Computed values

According to r2SCAN+rVV10, HfSn2O4 (P42/mbc) has a cell volume per atom of 16.9 Å³ per atom.
According to DFT-PBEsol, PaSn4 (P4/mmm) has a cell volume per atom of 25.1 Å³ per atom.